{"formula": "tetragonal Hf2 Rh1 Zn1", "sg": "P4/mmm", "case": "(110) slab, 11.6-Å-thick slab", "xc": "DFT-PBEsol", "vacuum work function [eV]": 4.2}
{"formula": "monoclinic Al2 Ga1 Sb3", "sg": "P2", "case": "neutral Ga-on-Sb antisite (Ga(Sb)) (next to 3 Al and 1 Ga), cell size N_atoms = 24", "xc": "DFT-r2SCAN", "avg. 1NN radial relaxation around the defect (+ outward, − inward) [angstrom]": -0.114, "maximum atomic displacement in the host lattice [angstrom]": 0.165}
{"formula": "trigonal C6 Nb1 Si3 Ti2", "sg": "P3m1", "case": "Sc atom occupying a Ti lattice site (Sc(Ti)) (site 1 of 2), 1/6 substitution", "xc": "DFT-HSE06", "substitutional energy [eV]": 0.3}
{"formula": "Fe2PtNi4", "sg": "Cm", "case": "(010) surface, 6.4 Å film", "xc": "DFT-PBEsol", "DOS near EF (about ±0.2 eV) [states/eV per atom]": 1.038, "spin polarisation near the Fermi level [%]": -64.25, "maximum local spin moment [μB]": 3.055}